{"formula": "orthorhombic Sb₂Se₃", "sg": "Pnma", "case": "Ta interstitial (Taᵢ)", "xc": "r2SCAN+rVV10", "remark": "this charge state isn't settled", "nearest-neighbour Ta–Se distance, charge state +5 [Å]": 2.41, "nearest-neighbour Ta–Se distance, charge state -1 [Å]": 2.38}